First-principles data

When an O atom (neighbours Ga at 1.84 Å (which has 3 O), Ga at 1.87 Å (4 O), Ga at 1.94 Å (5 O); 2.93 Å from the defect) at an O vacancy with one H 2.5 Å away (charge 0; as H on metal; the missing O was bonded to 2 Ga and 1 Zn; the metals nearest to the vacant site are Ga at 1.7 Å, Ga at 1.8 Å, Zn at 2.4 Å, Ga at 2.9 Å and Ga at 3.1 Å) in amorphous GaZnO_x (Ga/Zn = 5/1) is calculated with LAK on r²SCAN geometries (remark: not checked against measurements; a learned potential made the glass; this form is never the stable one in HSE06), the A_iso(¹⁷O) is -42.3 MHz, the principal ¹⁷O HFCC (smallest in magnitude) is -31.1 MHz, the intermediate-magnitude principal component of the oxygen-17 hyperfine interaction is -31.3 MHz and the ¹⁷O hyperfine tensor eigenvalue of greatest magnitude is -64.5 MHz.
When an O atom (neighbours Ga at 1.86 Å (which has 4 O), Ga at 1.91 Å (3 O), In at 2.13 Å (5 O); 2.89 Å from the defect) at an O vacancy holding one H (charge 0; as H on metal; the missing O was bonded to 1 In, 2 Ga and 1 Zn; nearest metals Ga at 1.8 Å, Ga at 2.2 Å, In at 2.4 Å, Zn at 2.9 Å and Ga at 3.6 Å) in amorphous In-Ga-Zn oxide (In:Ga:Zn = 2:3:1) is calculated with LAK on r²SCAN geometries (remark: not checked against measurements; a learned potential made the glass; it may ionize in a larger cell; this form is never the stable one in HSE06), the A_iso(¹⁷O) is -69.0 MHz, the principal ¹⁷O HFCC (smallest in magnitude) is -58.0 MHz, the intermediate-magnitude principal component of the oxygen-17 hyperfine interaction is -59.0 MHz and the ¹⁷O hyperfine tensor eigenvalue of greatest magnitude is -91.0 MHz.
When an O atom (neighbours Ga at 1.82 Å (which has 3 O), Zn at 2.06 Å (5 O), In at 2.10 Å (5 O); 3.1 Å from the defect) at an O vacancy holding one H (charge 0; as H on metal; the missing O was bonded to 1 In, 2 Ga and 1 Zn; nearest metals Zn at 1.7 Å, Ga at 1.9 Å, Ga at 2.3 Å, In at 2.7 Å and Ga at 3.2 Å) in amorphous indium gallium zinc oxide with an atomic ratio of In:Ga:Zn = 1:3:6 is calculated with DFT-r2SCAN (remark: not checked against measurements; a learned potential made the glass; it may ionize in a larger cell; this form is never the stable one in HSE06), the A_iso(¹⁷O) is -70.4 MHz, the principal ¹⁷O HFCC (smallest in magnitude) is -60.7 MHz, the intermediate-magnitude principal component of the oxygen-17 hyperfine interaction is -61.0 MHz and the ¹⁷O hyperfine tensor eigenvalue of greatest magnitude is -89.5 MHz.
We ran LAK on r²SCAN geometries on an O atom (neighbours Ga at 1.89 Å (which has 4 O), Zn at 1.93 Å (4 O), In at 2.02 Å (4 O); 3.0 Å from the defect) at an O vacancy with one H 4.1 Å away (charge 0; as H on metal; the missing O was bonded to 2 In, 1 Ga and 1 Zn; the metals nearest to the vacant site are In at 1.9 Å, In at 2.1 Å, Zn at 2.2 Å, Ga at 3.3 Å and Ga at 3.4 Å) in a-InGaZnO₄ (remark: not checked against measurements; a learned potential made the glass; it may ionize in a larger cell; this form is never the stable one in HSE06) and found that its A_iso(¹⁷O) is -40.0 MHz, its principal ¹⁷O HFCC (smallest in magnitude) is -29.4 MHz, its intermediate-magnitude principal component of the oxygen-17 hyperfine interaction is -29.6 MHz and its ¹⁷O hyperfine tensor eigenvalue of greatest magnitude is -60.8 MHz.
When an O atom (neighbours Ga at 1.81 Å (which has 4 O), Ga at 1.82 Å (3 O); 3.04 Å from the defect) at an O vacancy with one H 3.6 Å away (charge 0; as H on metal; the missing O was bonded to 1 Ga and 3 Zn; the metals nearest to the vacant site are Zn at 1.4 Å, Ga at 1.8 Å, Ga at 3.2 Å, Zn at 3.4 Å and Ga at 3.6 Å) in amorphous indium gallium zinc oxide with an atomic ratio of In:Ga:Zn = 1:3:2 is calculated with HSE06 on r²SCAN geometries (remark: not checked against measurements; a learned potential made the glass; this form is never the stable one in HSE06), the A_iso(¹⁷O) is -11.7 MHz, the principal ¹⁷O HFCC (smallest in magnitude) is -1.5 MHz, the intermediate-magnitude principal component of the oxygen-17 hyperfine interaction is -2.0 MHz and the ¹⁷O hyperfine tensor eigenvalue of greatest magnitude is -31.8 MHz.
When an O atom (neighbours Ga at 1.84 Å (which has 4 O), Zn at 1.97 Å (4 O), In at 2.19 Å (5 O); 3.22 Å from the defect) at an O vacancy holding one H (charge 0; as H on metal; the missing O was bonded to 2 In and 2 Zn; nearest metals In at 1.9 Å, Zn at 2.2 Å, In at 2.3 Å, Zn at 2.3 Å and In at 3.3 Å) in amorphous In-Ga-Zn oxide (In:Ga:Zn = 4:2:3) is calculated with LAK on r²SCAN geometries (remark: not checked against measurements; a learned potential made the glass; this form is never the stable one in HSE06), the A_iso(¹⁷O) is -84.0 MHz, the principal ¹⁷O HFCC (smallest in magnitude) is -70.0 MHz, the intermediate-magnitude principal component of the oxygen-17 hyperfine interaction is -71.0 MHz and the ¹⁷O hyperfine tensor eigenvalue of greatest magnitude is -111 MHz.
When an O atom (neighbours Ga at 1.89 Å (which has 4 O), In at 2.23 Å (4 O), In at 2.26 Å (5 O), In at 2.46 Å (5 O); 3.45 Å from the defect) at an O vacancy holding one H (charge 0; as H on metal; the missing O was bonded to 2 In and 1 Ga; nearest metals Ga at 2.0 Å, In at 2.1 Å, In at 2.2 Å, In at 3.2 Å and Zn at 3.3 Å) in amorphous indium gallium zinc oxide with an atomic ratio of In:Ga:Zn = 1:2:1 is calculated with DFT-r2SCAN (remark: not checked against measurements; a learned potential made the glass; it may ionize in a larger cell; this form is never the stable one in HSE06), the A_iso(¹⁷O) is -178 MHz, the principal ¹⁷O HFCC (smallest in magnitude) is -162 MHz, the intermediate-magnitude principal component of the oxygen-17 hyperfine interaction is -163 MHz and the ¹⁷O hyperfine tensor eigenvalue of greatest magnitude is -210 MHz.
We ran DFT-r2SCAN on an O atom (neighbours Ga at 1.87 Å (which has 5 O), Ga at 1.87 Å (3 O), Ga at 1.88 Å (4 O); 2.77 Å from the defect) at an O vacancy holding one H (charge 0; as H on metal; the missing O was bonded to 2 In and 2 Ga; nearest metals Ga at 1.8 Å, In at 2.0 Å, In at 2.3 Å, Ga at 2.5 Å and Ga at 3.7 Å) in amorphous InGaO_x (In/Ga = 1/2) (remark: not checked against measurements; a learned potential made the glass; it may ionize in a larger cell; this form is never the stable one in HSE06) and found that its A_iso(¹⁷O) is -89.0 MHz, its principal ¹⁷O HFCC (smallest in magnitude) is -80.0 MHz, its intermediate-magnitude principal component of the oxygen-17 hyperfine interaction is -80.0 MHz and its ¹⁷O hyperfine tensor eigenvalue of greatest magnitude is -107 MHz.
When an O atom (neighbours Ga at 1.84 Å (which has 3 O), Ga at 1.87 Å (5 O), In at 2.18 Å (5 O); 3.15 Å from the defect) at an O vacancy holding one H (charge 0; as H on metal; the missing O was bonded to 1 In and 2 Ga; nearest metals Ga at 1.8 Å, In at 2.1 Å, Ga at 2.8 Å, In at 3.5 Å and Ga at 3.7 Å) in amorphous InGaO_x (In/Ga = 1/1) is calculated with HSE06 on r²SCAN geometries (remark: not checked against measurements; a learned potential made the glass; it may ionize in a larger cell; this form is never the stable one in HSE06), the A_iso(¹⁷O) is -57.5 MHz, the principal ¹⁷O HFCC (smallest in magnitude) is -45.8 MHz, the intermediate-magnitude principal component of the oxygen-17 hyperfine interaction is -46.8 MHz and the ¹⁷O hyperfine tensor eigenvalue of greatest magnitude is -79.7 MHz.
We ran LAK on r²SCAN geometries on an O atom (neighbours In at 2.08 Å (which has 4 O), Ga at 2.10 Å (4 O), Ga at 2.15 Å (5 O), In at 2.24 Å (6 O); 2.33 Å from the defect) at an O vacancy with one H 3.6 Å away (charge 0; as H on metal; the missing O was bonded to 1 In, 1 Ga and 1 Zn; the metals nearest to the vacant site are In at 1.9 Å, In at 2.0 Å, In at 2.1 Å, In at 3.3 Å and In at 3.8 Å) in amorphous indium gallium zinc oxide with an atomic ratio of In:Ga:Zn = 2:1:2 (remark: not checked against measurements; a learned potential made the glass; this form is never the stable one in HSE06) and found that its A_iso(¹⁷O) is -32.9 MHz, its principal ¹⁷O HFCC (smallest in magnitude) is -20.8 MHz, its intermediate-magnitude principal component of the oxygen-17 hyperfine interaction is -21.0 MHz and its ¹⁷O hyperfine tensor eigenvalue of greatest magnitude is -56.9 MHz.
We ran DFT-r2SCAN on an O atom (neighbours Ga at 1.96 Å (which has 4 O), Ga at 1.98 Å (5 O), Ga at 2.07 Å (6 O), In at 2.28 Å (5 O); 2.75 Å from the defect) at an O vacancy holding one H (charge 0; as H on metal; the missing O was bonded to 3 Ga; nearest metals Ga at 1.8 Å, Ga at 2.1 Å, Ga at 2.1 Å, In at 3.2 Å and Ga at 3.4 Å) in amorphous InGaO_x (In/Ga = 1/5) (remark: not checked against measurements; a learned potential made the glass; it may ionize in a larger cell; this form is never the stable one in HSE06) and found that its A_iso(¹⁷O) is -53.4 MHz, its principal ¹⁷O HFCC (smallest in magnitude) is -46.4 MHz, its intermediate-magnitude principal component of the oxygen-17 hyperfine interaction is -46.6 MHz and its ¹⁷O hyperfine tensor eigenvalue of greatest magnitude is -67.4 MHz.
We ran DFT-r2SCAN on an O atom (neighbours Ga at 1.89 Å (which has 5 O), Ga at 1.90 Å (3 O), Zn at 1.95 Å (4 O); 2.78 Å from the defect) at an O vacancy (charge +1; the missing O was bonded to 1 Ga and 2 Zn; nearest metals Ga at 1.6 Å, Zn at 1.9 Å, Zn at 2.1 Å, Ga at 2.9 Å and Zn at 3.4 Å) in amorphous GaZnO_x (Ga/Zn = 1/2) (remark: not checked against measurements; a learned potential made the glass; this form is never the stable one in HSE06) and found that its A_iso(¹⁷O) is -59.7 MHz, its principal ¹⁷O HFCC (smallest in magnitude) is -49.8 MHz, its intermediate-magnitude principal component of the oxygen-17 hyperfine interaction is -50.1 MHz and its ¹⁷O hyperfine tensor eigenvalue of greatest magnitude is -79.1 MHz.
We ran HSE06 on r²SCAN geometries on an O atom (neighbours Ga at 1.85 Å (which has 4 O), Zn at 1.87 Å (3 O), Zn at 1.95 Å (4 O); 3.61 Å from the defect) at an O vacancy holding one H (charge 0; as H on metal; the missing O was bonded to 2 Ga and 2 Zn; nearest metals Ga at 1.7 Å, Ga at 1.9 Å, Zn at 2.2 Å, Zn at 2.4 Å and Zn at 3.5 Å) in amorphous GaZnO_x (Ga/Zn = 1/1) (remark: not checked against measurements; a learned potential made the glass; this form is never the stable one in HSE06) and found that its A_iso(¹⁷O) is -59.6 MHz, its principal ¹⁷O HFCC (smallest in magnitude) is -48.5 MHz, its intermediate-magnitude principal component of the oxygen-17 hyperfine interaction is -48.7 MHz and its ¹⁷O hyperfine tensor eigenvalue of greatest magnitude is -81.5 MHz.
When an O atom (neighbours Ga at 1.87 Å (which has 4 O), Ga at 1.93 Å (3 O), Zn at 2.09 Å (5 O), Zn at 2.16 Å (4 O); 2.83 Å from the defect) at an O vacancy (charge +1; the missing O was bonded to 2 Ga and 1 Zn; nearest metals Ga at 1.9 Å, Zn at 2.2 Å, Ga at 2.7 Å, Ga at 3.1 Å and Ga at 3.3 Å) in amorphous GaZnO_x (Ga/Zn = 2/1) is calculated with LAK on r²SCAN geometries (remark: not checked against measurements; a learned potential made the glass; this form is never the stable one in HSE06), the A_iso(¹⁷O) is -68.0 MHz, the principal ¹⁷O HFCC (smallest in magnitude) is -58.0 MHz, the intermediate-magnitude principal component of the oxygen-17 hyperfine interaction is -58.1 MHz and the ¹⁷O hyperfine tensor eigenvalue of greatest magnitude is -87.7 MHz.
When an O atom (neighbours Ga at 1.87 Å (which has 3 O), Zn at 1.95 Å (4 O), Zn at 1.95 Å (4 O); 3.22 Å from the defect) at an O vacancy with one H 2.5 Å away (charge 0; as H on metal; the missing O was bonded to 1 In, 1 Ga and 2 Zn; the metals nearest to the vacant site are Ga at 1.8 Å, Zn at 2.1 Å, In at 2.4 Å, Zn at 2.5 Å and Ga at 3.3 Å) in amorphous indium gallium zinc oxide with an atomic ratio of In:Ga:Zn = 1:1:4 is calculated with HSE06 on r²SCAN geometries (remark: not checked against measurements; a learned potential made the glass; this form is never the stable one in HSE06), the A_iso(¹⁷O) is -48.2 MHz, the principal ¹⁷O HFCC (smallest in magnitude) is -34.9 MHz, the intermediate-magnitude principal component of the oxygen-17 hyperfine interaction is -35.2 MHz and the ¹⁷O hyperfine tensor eigenvalue of greatest magnitude is -74.5 MHz.
When an O atom (neighbours Ga at 1.87 Å (which has 4 O), Zn at 1.95 Å (4 O), In at 2.11 Å (3 O); 3.5 Å from the defect) at an O vacancy holding one H (charge 0; as H on metal; the missing O was bonded to 1 In, 1 Ga and 2 Zn; nearest metals In at 1.6 Å, Zn at 2.3 Å, Zn at 2.4 Å, Ga at 2.4 Å and Ga at 3.5 Å) in amorphous In-Ga-Zn oxide (In:Ga:Zn = 1:1:2) is calculated with HSE06 on r²SCAN geometries (remark: not checked against measurements; a learned potential made the glass; this form is never the stable one in HSE06), the A_iso(¹⁷O) is -68.1 MHz, the principal ¹⁷O HFCC (smallest in magnitude) is -54.2 MHz, the intermediate-magnitude principal component of the oxygen-17 hyperfine interaction is -54.6 MHz and the ¹⁷O hyperfine tensor eigenvalue of greatest magnitude is -95.5 MHz.
When an O atom (neighbours Ga at 1.98 Å (which has 6 O), Ga at 1.99 Å (4 O), In at 2.12 Å (4 O), In at 2.20 Å (5 O); 2.56 Å from the defect) at an O vacancy holding one H (charge 0; as H on metal; the missing O was bonded to 1 In and 2 Ga; nearest metals Ga at 1.7 Å, Ga at 2.1 Å, In at 3.0 Å, Ga at 3.2 Å and Ga at 3.3 Å) in amorphous indium gallium zinc oxide with an atomic ratio of In:Ga:Zn = 1:4:1 is calculated with DFT-r2SCAN (remark: not checked against measurements; a learned potential made the glass; it may ionize in a larger cell; this form is never the stable one in HSE06), the A_iso(¹⁷O) is -100 MHz, the principal ¹⁷O HFCC (smallest in magnitude) is -87.0 MHz, the intermediate-magnitude principal component of the oxygen-17 hyperfine interaction is -87.0 MHz and the ¹⁷O hyperfine tensor eigenvalue of greatest magnitude is -126 MHz.